{"compound": "H-covered 4H-SiC(0001) with bilayer steps", "system": "reaction Al(CH3)3(g) + H* → Al(CH3)2* + CH4(g) (exchange with a surface group; the two bonds swap partners) at a surface C atom at a step's edge, 2.62 nm² cell", "method": "transition-state theory on rev-vdW-DF2//r2SCAN+rVV10", "remark": "not checked against measurements", "log10 r (r in s⁻¹ per free site), from the gas phase at 1 Torr and 1100 °C": -4.2, "log10 r (r in s⁻¹ per free site), from the gas phase at 1 Torr and 1350 °C": -3.4, "log10 r (r in s⁻¹ per free site), from the gas phase at 1 Torr and 1600 °C": -2.7, "log10 k_ads→TS (k in s⁻¹) at 1100 °C": 6.0}
{"compound": "amorphous SiO2 with 4.1 F per nm²", "system": "etch step (*O)2SiF2 + CF4(g) → (*O)SiF3 + *OCF3 (CF4 breaking the Si-O back bond), at the Si that starts bonded to F at 1.56, F at 1.58, O at 1.60 and O at 1.61 Å, whose 1.61 Å bond breaks, 1.45 nm² cell", "method": "transition-state theory on rev-vdW-DF2//r2SCAN+rVV10", "remark": "r2SCAN+rVV10 missed its lab check on barriers; one patch of a glass that a learned potential made; one site of one small amorphous model; the surface is metastable, as it has a lower form", "log₁₀ of the barrier-crossing rate (s⁻¹ per free site) from the gas phase at 25 °C and 1 Torr": -46.0, "log₁₀ of the barrier-crossing rate (s⁻¹ per free site) from the gas phase at 250 °C and 1 Torr": -25.4, "log₁₀ of the barrier-crossing rate (s⁻¹ per free site) from the gas phase at 600 °C and 1 Torr": -14.2, "log10 of the elementary-step rate constant in s⁻¹ from the adsorbed state at T = 25 °C": -39.4, "log10 of the elementary-step rate constant in s⁻¹ from the adsorbed state at T = 250 °C": -17.5, "log10 of the elementary-step rate constant in s⁻¹ from the adsorbed state at T = 600 °C": -5.8}
{"compound": "Si(111) with one H bonded to every outermost Si atom", "system": "etch step (*Si)3SiCl + Cl2(g) → (*Si)2SiCl2 + *SiCl (Cl2 breaking the Si-Si back bond), lateral cell area of 1.15 nm²", "method": "transition-state theory on HSE06-D3(BJ)//r2SCAN+rVV10", "remark": "r2SCAN+rVV10 missed its lab check on barriers; a lower path may exist", "log10 r (r in s⁻¹ per free site) from the gas phase at 1 Torr, 25 °C": -14.0, "log10 r (r in s⁻¹ per free site) from the gas phase at 1 Torr, 250 °C": -6.9, "log10 r (r in s⁻¹ per free site) from the gas phase at 1 Torr, 600 °C": -3.0, "log10 k_ads→TS (s⁻¹) at 25 °C, adsorbed state as reactant": -7.8, "log10 k_ads→TS (s⁻¹) at 250 °C, adsorbed state as reactant": 0.7, "log10 k_ads→TS (s⁻¹) at 600 °C, adsorbed state as reactant": 5.2}
{"compound": "Si0.5Ge0.5(100)-(2×1), with one Cl on each dimer atom", "system": "etch step (*Ge)2(*GeCl)SiCl + HCl(g) → (*Ge)2SiCl2 + *GeHCl (HCl breaking the Si-Ge dimer bond), at the Si that starts bonded to Cl at 2.04, Ge at 2.38, Ge at 2.39 and Ge at 2.46 Å, whose 2.46 Å bond breaks, 1.22 nm² cell", "method": "transition-state theory on rev-vdW-DF2//r2SCAN+rVV10", "remark": "r2SCAN+rVV10 missed its lab check on barriers; one random arrangement of the alloy", "log₁₀ of the barrier-crossing rate (s⁻¹ per free site) from the gas phase at 25 °C and 1 Torr": -19.9, "log₁₀ of the barrier-crossing rate (s⁻¹ per free site) from the gas phase at 250 °C and 1 Torr": -10.1, "log₁₀ of the barrier-crossing rate (s⁻¹ per free site) from the gas phase at 600 °C and 1 Torr": -4.8, "log10 of the elementary-step rate constant in s⁻¹ from the adsorbed state at T = 25 °C": -13.2}
{"compound": "Ge(110) surface with Cl termination", "system": "reaction P(SiH3)3(g) + Cl* → P(SiH3)2* + SiH3Cl(g) (exchange with a surface group; the two bonds swap partners) at a surface Ge atom, 1.36 nm² slab cell", "method": "transition-state theory on RPBE//r2SCAN+rVV10", "remark": "not checked against measurements; includes the strain of a crowded layer", "log10 r (r in s⁻¹ per free site), from the gas phase at 1 Torr and 300 °C": -34.2, "log10 r (r in s⁻¹ per free site), from the gas phase at 1 Torr and 400 °C": -29.2, "log10 r (r in s⁻¹ per free site), from the gas phase at 1 Torr and 500 °C": -25.6}
{"compound": "β-Si3N4(0001) with mixed NH2 (6.0 per nm²) and NH (6.0 per nm²) termination", "system": "reaction N-H* + SiHCl3 → N-SiHCl2* + HCl (first ligand exchange), 1.50 nm² slab cell", "method": "transition-state theory on rev-vdW-DF2//r2SCAN+rVV10", "remark": "r2SCAN+rVV10 missed its lab check on barriers; a lower path may exist", "log10 r (r in s⁻¹ per free site), from the gas phase at 1 Torr and 100 °C": 3.5, "log10 r (r in s⁻¹ per free site), from the gas phase at 1 Torr and 200 °C": 2.8, "log10 r (r in s⁻¹ per free site), from the gas phase at 1 Torr and 300 °C": 2.5, "log10 r (r in s⁻¹ per free site), from the gas phase at 1 Torr and 400 °C": 2.2}